Simulation summary

We ran HSE06 on r²SCAN geometries on an O atom (neighbours Zn at 1.87 Å (which has 3 O), Ga at 1.88 Å (4 O), In at 2.01 Å (5 O); 4.05 Å from the defect) at an O vacancy holding one H (charge 0; as H on metal; the missing O was bonded to 2 In, 1 Ga and 1 Zn; nearest metals Ga at 1.8 Å, In at 2.0 Å, In at 2.5 Å, Zn at 2.6 Å and In at 3.2 Å) in amorphous InGaZnO4 of low density (5.53 g/cm³) (remark: a learned potential made the glass; this form is never the stable one in HSE06) and found that its integrated s spin density within the atom's PAW sphere is 0.005 electrons and its p-electron spin moment of the atom within its PAW sphere is 0.060 electrons.